{"compound": "AsSeY₂", "space_group": "P4/mmm", "method": "r2SCAN+rVV10", "crystal density [g cm⁻³]": 5.75, "signed distance to the hull of all other phases (positive above) [meV atom⁻¹]": 9, "energy of cohesion [eV atom⁻¹]": 5.61, "density of states at the Fermi energy [per eV per atom]": 0.30}
{"compound": "La2Cu2O5", "space_group": "Pna21", "method": "r2SCAN+U", "crystal density [g cm⁻³]": 5.88, "signed distance to the hull of all other phases (positive above) [meV atom⁻¹]": 47}
{"compound": "AgZr₃", "space_group": "Pm-3m", "method": "r2SCAN+rVV10", "crystal density [g cm⁻³]": 7.54, "energy of cohesion [eV atom⁻¹]": 5.21, "density of states at the Fermi energy [per eV per atom]": 1.534}
{"compound": "Tc₂TiV", "space_group": "Fm-3m", "method": "r2SCAN", "crystal density [g cm⁻³]": 8.66, "signed distance to the hull of all other phases (positive above) [meV atom⁻¹]": 6, "energy of cohesion [eV atom⁻¹]": 5.97, "density of states at the Fermi energy [per eV per atom]": 0.71}
{"compound": "LiMg₃Y₄", "space_group": "Pmmm", "method": "r2SCAN+rVV10", "crystal density [g cm⁻³]": 3.32, "signed distance to the hull of all other phases (positive above) [meV atom⁻¹]": 38, "energy of cohesion [eV atom⁻¹]": 3.11, "density of states at the Fermi energy [per eV per atom]": 1.27}
{"compound": "Li2In3Ge3", "space_group": "R-3m", "method": "r2SCAN", "crystal density [g cm⁻³]": 5.23, "energy of cohesion [eV atom⁻¹]": 2.94, "density of states at the Fermi energy [per eV per atom]": 0.141}
{"compound": "C₆Na₃S", "space_group": "Pmmn", "method": "r2SCAN", "crystal density [g cm⁻³]": 2.29, "signed distance to the hull of all other phases (positive above) [meV atom⁻¹]": 27, "energy of cohesion [eV atom⁻¹]": 5.54, "density of states at the Fermi energy [per eV per atom]": 0.15}
{"compound": "CdGa2GeAs4", "space_group": "P2221", "method": "r2SCAN+rVV10", "crystal density [g cm⁻³]": 5.46, "signed distance to the hull of all other phases (positive above) [meV atom⁻¹]": 32, "energy of cohesion [eV atom⁻¹]": 3.22}
{"compound": "BaP₂Sn₂", "space_group": "R-3m", "system": "without spin polarization", "method": "r2SCAN", "crystal density [g cm⁻³]": 5.20, "energy of cohesion [eV atom⁻¹]": 3.65}
{"compound": "BaInP₃Th", "space_group": "Cmcm", "method": "r2SCAN", "crystal density [g cm⁻³]": 5.63, "signed distance to the hull of all other phases (positive above) [meV atom⁻¹]": 33, "energy of cohesion [eV atom⁻¹]": 4.58}
{"compound": "ZnAl2TiN4", "space_group": "Pmn21", "method": "r2SCAN", "crystal density [g cm⁻³]": 4.15, "signed distance to the hull of all other phases (positive above) [meV atom⁻¹]": 23, "energy of cohesion [eV atom⁻¹]": 5.39}
{"compound": "CsNb2W6O24(NO2)", "space_group": "R3", "method": "r2SCAN+U", "crystal density [g cm⁻³]": 5.53, "signed distance to the hull of all other phases (positive above) [meV atom⁻¹]": 47}
{"compound": "KMo₂N₁₂NbSi₆", "space_group": "P-62m", "method": "r2SCAN", "crystal density [g cm⁻³]": 4.15, "signed distance to the hull of all other phases (positive above) [meV atom⁻¹]": -31, "energy of cohesion [eV atom⁻¹]": 5.89}
{"compound": "CsGeHgKTe₄", "space_group": "C2/c", "method": "r2SCAN+rVV10", "crystal density [g cm⁻³]": 5.12, "signed distance to the hull of all other phases (positive above) [meV atom⁻¹]": 14, "energy of cohesion [eV atom⁻¹]": 2.70}
{"compound": "Sr7Sn2Bi2", "space_group": "R-3m", "method": "r2SCAN", "crystal density [g cm⁻³]": 4.57, "signed distance to the hull of all other phases (positive above) [meV atom⁻¹]": 25, "energy of cohesion [eV atom⁻¹]": 3.04}
{"compound": "Bi₂O₅", "space_group": "C2/c", "method": "r2SCAN+rVV10", "crystal density [g cm⁻³]": 8.90, "energy of cohesion [eV atom⁻¹]": 3.57, "density of states at the Fermi energy [per eV per atom]": 0.036}
{"compound": "S₃Si₂Te", "space_group": "P2₁/c", "method": "r2SCAN+rVV10", "crystal density [g cm⁻³]": 2.91, "signed distance to the hull of all other phases (positive above) [meV atom⁻¹]": 43, "energy of cohesion [eV atom⁻¹]": 4.10}
{"compound": "IrTe", "space_group": "R-3m", "method": "r2SCAN+D4", "crystal density [g cm⁻³]": 11.85, "signed distance to the hull of all other phases (positive above) [meV atom⁻¹]": 350, "density of states at the Fermi energy [per eV per atom]": 0.83}
{"compound": "C₃Hf₂NScZr", "space_group": "R3m", "method": "r2SCAN", "crystal density [g cm⁻³]": 9.06, "signed distance to the hull of all other phases (positive above) [meV atom⁻¹]": 66, "energy of cohesion [eV atom⁻¹]": 7.53, "density of states at the Fermi energy [per eV per atom]": 0.12}
{"compound": "Tb4CO3", "space_group": "P2/c", "method": "r2SCAN", "crystal density [g cm⁻³]": 9.83, "signed distance to the hull of all other phases (positive above) [meV atom⁻¹]": 26, "density of states at the Fermi energy [per eV per atom]": 0.24}
{"compound": "AlTiCl6", "space_group": "P-31m", "method": "r2SCAN+U+rVV10", "crystal density [g cm⁻³]": 2.47, "signed distance to the hull of all other phases (positive above) [meV atom⁻¹]": 59}
{"compound": "CuF₂O₂Sr₂", "space_group": "I4/mmm", "method": "r2SCAN+U", "crystal density [g cm⁻³]": 5.10, "signed distance to the hull of all other phases (positive above) [meV atom⁻¹]": 21}
{"compound": "AlCTi₂ MAX phase", "method": "r2SCAN", "crystal density [g cm⁻³]": 4.04, "signed distance to the hull of all other phases (positive above) [meV atom⁻¹]": -13, "energy of cohesion [eV atom⁻¹]": 5.94, "density of states at the Fermi energy [per eV per atom]": 0.31, "lab value": "density = 4.1 g/cm³ (211 MAX phase)"}
{"compound": "CrFe₂LiO₈V₂", "space_group": "P4₃2₁2", "method": "r2SCAN+U", "crystal density [g cm⁻³]": 4.62, "signed distance to the hull of all other phases (positive above) [meV atom⁻¹]": -2}